Simulation summary

Na3Cl2Br in P-6m2 / PBEsol+D3 / cell volume per atom 23.1 Å³ per atom
Ca3Ag3AsP2 in P-62m / PET-MAD-S 1.6 (machine-learned potential) / cell volume per atom 20.4 Å³ per atom